DFT results

Calculations on gadolinium-155 Mössbauer spectra of GdCrON (space group Pca21) with r2SCAN yield a Gd isomer shift relative to the SmPd3 source of 0.48 mm/s, a quadrupole coupling eQV_zz at the Gd site of 5.41 mm/s, an electric field gradient Vzz at Gd of 12.3 ×10²¹ V/m² and an EFG asymmetry parameter η at the Gd site of 0.79.
With r²SCAN+U, we obtain for Ni2(O3)(SO4) (space group Pmn21) a me* of 5.70 m0.